Computed values

According to HSE06, the Ca$_\text{Ba}$ defect in rhombohedral OsBaF$_{6}$ (space group R$\bar{3}$m) (1 in 4) (remark: doubtful: it includes the strain energy of another functional's geometry) has a substitution energy of 1.38 eV. At the LDA level, Si substituting for Al (next to 2 As and 2 P) in Ga3Al4P2As5 (space group I-4m2) (1 in 8) (remark: doubtful: it includes the strain energy of another functional's geometry) shows a substitution energy of 1.65 eV. At the MACE-MPA-0+D3(BJ) (machine-learned potential) level, the As$_\text{Se}$ defect in monoclinic Ag$_{2}$BaSiSe$_{2}$Te$_{2}$ (space group C2) (1 in 8) shows a substitution energy of 1.25 eV. At the MACE-MPA-0 (machine-learned potential) level, the O$_\text{N}$ defect in tetragonal AlGaNP (space group P$\bar{4}$m2) (1 in 8) shows a substitution energy of -2.25 eV. At the BLYP+D3 level, the Bi$_\text{Hg}$ defect in tetragonal ordered Mg$_{0.5}$Cd$_{0.25}$Hg$_{0.25}$Se (space group I$\bar{4}$2m) (1 in 4) (remark: doubtful: it includes the strain energy of another functional's geometry) shows a substitution energy of 1.17 eV. According to OFR2, the Nb$_\text{Sc}$ defect (11-fold site) in orthorhombic Ga$_{2}$Sc$_{5}$Si (space group Fmmm) (1 in 20) (remark: doubtful: it includes the strain energy of another functional's geometry) has a substitution energy of 0.82 eV. According to r2SCAN+D3(BJ)-ATM, the Ge$_\text{S}$ defect in orthorhombic silicon(IV) sulfide (1 in 24) has a substitution energy of 3.03 eV. According to PBEsol, the C$_\text{P}$ defect (next to 2 Al and 2 B) in monoclinic ordered Ga$_{0.5}$Al$_{1.5}$BP$_{3}$ (space group C2) (1 in 18) (remark: doubtful: the cell isn't fully relaxed) has a substitution energy of 2.22 eV. At the HSE06 level, the Ta$_\text{Ti}$ defect in tetragonal Mo$_{5}$Nb$_{2}$Ti (space group I4/mmm) (1 in 4) shows a substitution energy of -0.41 eV. According to PET-MAD-S 1.6 (machine-learned potential), the Zn$_\text{Pt}$ defect in cubic Pd$_{2}$Pt$_{6}$B (space group Fm$\bar{3}$m) (1 in 24) has a substitution energy of -0.86 eV. According to SevenNet-l3i5 (machine-learned potential), W substituting for Ta (site 2 of 2) in HfZrTa2Se8 (space group Cm) (1 in 4) (remark: doubtful: it includes the strain energy of another functional's geometry) has a substitution energy of 1.48 eV. According to optB86b-vdW, the Cl$_\text{S}$ defect in orthorhombic Ti$_{3}$S (space group Cmcm) (1 in 6) (remark: doubtful: it includes the strain energy of another functional's geometry) has a substitution energy of 2.26 eV.